First-principles data

With PBEsol on HSE06 geometries, we obtain for the complex formed by a silicon-for-aluminum substitution and an aluminum vacancy in alpha-aluminium oxide (charge 0, spin 1, about C1 symmetry, nucleus: Al with 6 O at 1.82 to 1.99 Å, 1.94 Å from the atom with the most spin) (remark: the isotropic part lacks core polarization) a ²⁷Al isotropic hyperfine coupling constant of -8.83 MHz and an axial part b of the aluminum-27 hyperfine interaction (A∥ = A_iso + 2b) of 0.40 MHz.
With HSE06 hybrid DFT, we obtain for a native nitrogen interstitial in aluminum nitride (AlN) (charge +2, spin 1/2, about C1 symmetry, nucleus: Al with 4 N at 1.82 to 1.99 Å, 2.54 Å from the atom with the most spin) (remark: the isotropic part lacks core polarization) a ²⁷Al isotropic hyperfine coupling constant of 32.0 MHz and an axial part b of the aluminum-27 hyperfine interaction (A∥ = A_iso + 2b) of 5.75 MHz.